Simulation summary

At the MACE-MPA-0 (machine-learned potential) level, a substitutional Co impurity at the Ru site in FeSi-type RuGe (1 in 16) shows an energy of substitution of 0.24 eV. At the hybrid DFT (HSE06) level, Hg substituting for Cd (site 2 of 3) in MgCd7S8 in P3m1 (1 in 14) (remark: doubtful: it includes the strain energy of another functional's geometry) shows an energy of substitution of 1.08 eV. At the hybrid DFT (HSE06) level, a substitutional Ag impurity at the Ir site in Mg₃Y₃Ir₂Al in P31m, #157 (1 in 6) (remark: doubtful: it includes the strain energy of another functional's geometry) shows an energy of substitution of 0.89 eV. According to MACE-MPA-0 (machine-learned potential), a substitutional Mg impurity at the Zn site (next to 3 Pd) in Ba₄PdCuZn₂ in P-6m2, #187 (1 in 8) has an energy of substitution of 0.35 eV. According to r2SCAN+SOC, Pb substituting for Ag (site 2 of 3) in Ag5Cu3 in P4/mmm (1 in 20) (remark: doubtful: it includes the strain energy of another functional's geometry) has an energy of substitution of 0.50 eV. According to mBEEF, Rh substituting for Cu in CuInTe2 in I-42d (1 in 8) (remark: doubtful: it includes the strain energy of another functional's geometry) has an energy of substitution of 0.77 eV. According to hybrid DFT (HSE06), a substitutional As impurity at the Ge site (3-fold site) in La₂Pt₂Ge₃ in P2₁/m, #11 (1 in 12) has an energy of substitution of -0.39 eV. At the DFT-PBEsol level, a substitutional Cd impurity at the Pd site in BaCa₃Pd in Pm-3m, #221 (1 in 8) (remark: doubtful) shows an energy of substitution of 1.16 eV. At the r2SCAN+D3(BJ) level, Cu substituting for Ge (site 3 of 3) in CaGe2O5 in P-1 (1 in 8) (remark: doubtful: it includes the strain energy of another functional's geometry) shows an energy of substitution of 6.07 eV. At the r2SCAN+rVV10 level, Fe substituting for Pt in BaPt2 in Fd-3m (1 in 16) shows an energy of substitution of 1.87 eV. At the MACE-MPA-0 (machine-learned potential) level, a substitutional Cu impurity at the Fe site in Fe₂TlSe₂ in I4/mmm, #139 (1 in 10) shows an energy of substitution of -0.07 eV. At the r2SCAN+rVV10 level, O substituting for N in LiCa2NSe in P4/mmm (1 in 8) (remark: doubtful: it includes the strain energy of another functional's geometry) shows an energy of substitution of -3.11 eV. According to hybrid DFT (HSE06), Bi substituting for As in chalcopyrite ZnSiAs2 in I-42d (1 in 16) (remark: doubtful: it includes the strain energy of another functional's geometry) has an energy of substitution of 1.38 eV. According to DFT (LDA), a substitutional Rh impurity at the Cu site in SrCu₂O₂ in I4₁/amd, #141 (1 in 12) (remark: doubtful: it includes the strain energy of another functional's geometry) has an energy of substitution of 1.84 eV. According to hybrid DFT (HSE06), Ca substituting for Ti in C15 TiCo2 in Fd-3m (1 in 8) has an energy of substitution of 2.11 eV. At the r2SCAN+SOC level, Re substituting for Si (4-fold site) in Pt2Si3 in P63/mmc (1 in 18) shows an energy of substitution of 2.92 eV. At the PET-OMAD-S (machine-learned potential) level, a substitutional Pt impurity at the Ag site (next to 10 Ag and 2 Ni) in NiAg₈ in I4/mmm, #139 (1 in 24) shows an energy of substitution of -0.10 eV. At the hybrid DFT (HSE06) level, a substitutional Si impurity at the O site in PdCoO₂ delafossite (1 in 14) shows an energy of substitution of 5.37 eV. At the r2SCAN+rVV10 level, a substitutional S impurity at the Br site in a sheet of CdMn₂Br₆ (1 in 24) shows an energy of substitution of 1.74 eV. According to HSE06+D3(BJ), Bi substituting for Se (site 4 of 6) in Hf3TiS2Se6 in P3m1 (1 in 18) has an energy of substitution of 3.10 eV. According to r2SCAN+rVV10+SOC, a substitutional Te impurity at the Se site (site 1 of 3) in TaSn₂S₃Se₃ in P3m1, #156 (1 in 12) (remark: doubtful: it includes the strain energy of another functional's geometry) has an energy of substitution of 0.87 eV. At the DFT (r2SCAN) level, a substitutional vanadium impurity at the Ti site in TiMoSTe₃ in P3m1, #156 (1 in 4) (remark: doubtful: it includes the strain energy of another functional's geometry) shows an energy of substitution of 1.21 eV. At the r2SCAN+SOC level, a substitutional Cd impurity at the In site in Ta₃In in Pm-3n, #223 (1 in 8) shows an energy of substitution of 0.82 eV. According to MACE-MPA-0 (machine-learned potential), Ge substituting for N (site 3 of 5) in Y2Sc3In3N8 in C2/m (1 in 16) has an energy of substitution of 4.68 eV.